vdW-DF2 predicts that Ba2O6PbSc (Fm-3m, no. 225) (remark: doubtful: the average over energy may be far from the value at the Fermi level itself, and can even change the other way) has a DOS within ~0.4 eV of EF of 0.775 states/eV per atom.
DFT-r2SCAN predicts that the (100) surface of MgAgCu2 (I-4m2) (9.6 Å film) has an average nearest-neighbor distance ⟨dNN⟩ of 2.653 Å, a z_max − z_min of the slab's atomic positions of 8.021 Å and a shortest interatomic distance of 2.579 Å.
In the lab, SiO2 (low-temperature quartz, P3121) shows a formation enthalpy of -911.5 kJ/mol (298 K). DFT-PBEsol gives silicon dioxide (Ibam, no. 72) an enthalpy of formation of -2.77 eV/atom.
DFT-HSE06 predicts that Ba4LaMg5(110) surface (P4/mmm, no. 123) (8.9 Å thick film) has a DOS within ~0.2 eV of EF of 1.014 states/eV per atom.
r2SCAN+rVV10 predicts that a V_Bi^0 center (site 2 of 2) in Bi2CuFeO6 (R3, no. 146) (40-atom host supercell, chemical potentials taken from the elemental phases) (remark: not the ground state; doubtful: it includes the strain energy of another functional's geometry) has an E_form of 6.19 eV.
DFT-HSE06 predicts that Cl3Li6N(11-20) surface (P-3m1, no. 164) (7.2 Å thick film) has an EA of 1.50 eV.
LAK gives Co substituting for Ti in cubic SrTiO3 (Pm-3m) (1 in 8) a total magnetic moment per cell of 5 μ_B and a highest spin moment of any atom of 3.294 μ_B.
DFT-r2SCAN predicts that Ir4RuW5 (P4/mmm, no. 123) has an enthalpy of formation of -0.22 eV/atom.
DFT-PBEsol predicts that a V_Cu^0 center (next to 12 Cu) in Cu7Zn (Fm-3m, no. 225) (supercell size: 32 atoms, chemical potential limit: Cu-rich) has an E_form of 1.23 eV.
r2SCAN+rVV10 predicts that Ti4NiCu (P4/mmm) has a mean atomic volume of 14.7 A^3/atom.
DFT-PBEsol predicts that a Pb_Sb center in F6PdSb (Fm-3m, no. 225) (site fraction 1/4) has a substitution energy E_sub of 0.33 eV.
vdW-DF3-opt1 gives Hf6FeNi (C2/m) a DOS within ~0.4 eV of EF of 1.073 states/eV per atom.
N12-SX predicts that FrScSe2(11-20) surface (P6_3/mmc, no. 194) (10.0 Å thick film) has an EA of 1.69 eV.
DFT-PBEsol predicts that the (100) surface of SrLa2Sn2 (P4/mbm) (9.0 Å film) has a DOS within ~0.2 eV of EF of 1.096 states/eV per atom.
vdW-DF3-opt2 predicts that a V_Se^0 center (site 3 of 4) in Bi4InSe7 (P-3m1, no. 164) (36-atom simulation cell) has a DOS within ~0.4 eV of EF of 0.292 states/eV per atom.
DFT-PBEsol gives Sb substituting for V (4-fold site) in Sc2VO5 (I-4) (1 in 5) (remark: doubtful: the smearing may have much effect on the result) a total magnetic moment per cell of 4.917 μ_B and a highest spin moment of any atom of 0.900 μ_B.
DFT-PBEsol gives a V_B^0 center in B6HfZr2 (P-31m, no. 162) (27-atom simulation cell) a DOS within ~0.4 eV of EF of 0.197 states/eV per atom.
DFT-HSE06 predicts that BaSn2Te3(11-20) surface (P-3m1, no. 164) (9.2 Å thick film) has an EA of 2.66 eV.
DFT-HSE06 gives a Cd_In center in C2Hf4InMg (P-6m2, no. 187) (site fraction 1/4) a substitution energy E_sub of 0.74 eV.
AM05 gives ordered Cd0.2Hg0.4Zn0.4Te(100) surface (C2, no. 5) (10.0 Å thick film) an EA of 3.89 eV.
DFT-HSE06 predicts that Be2CaP2(11-20) surface (P-3m1, no. 164) (9.3 Å thick film) has a computed bandgap of 1.82 eV.
HSEsol gives Pd8InGa2 (Immm) a computed bandgap of 0.00 eV.
DFT (LDA) gives Cl3RbSr(001) surface (Pnma, no. 62) (15.2 Å thick film) (remark: doubtful: it includes the strain energy of another functional's geometry) a surface formation energy of 0.33 J m-2.
DFT-r2SCAN predicts that Sc2ZnZr(110) surface (P4/mmm, no. 123) (4.5 Å thick film) has a work function Φ of 3.46 eV.